* Ba$_2$YPaO$_6$ (barium yttrium protactinium oxide) (R$\bar{3}$): derived from HSE06 and from the Bethe-Salpeter equation (on r2SCAN's bands) lowest singlet exciton energy (minimum HSE06 direct gap minus exciton binding energy) 4.13 eV
* Ba$_2$SrUO$_6$ (barium strontium uranium oxide) (R$\bar{3}$): derived from HSE06 and from the Bethe-Salpeter equation (on r2SCAN's bands) lowest singlet exciton energy (minimum HSE06 direct gap minus exciton binding energy) 2.57 eV
* BN (P$\bar{6}$m2): derived from HSE06 and from the Bethe-Salpeter equation (on r2SCAN's bands) lowest singlet exciton energy (minimum HSE06 direct gap minus exciton binding energy) 4.97 eV
* RbNa$_2$PO$_4$ (I$\bar{4}$2m): derived from HSE06 and from the Bethe-Salpeter equation (on r2SCAN's bands) lowest singlet exciton energy (minimum HSE06 direct gap minus exciton binding energy) 5.03 eV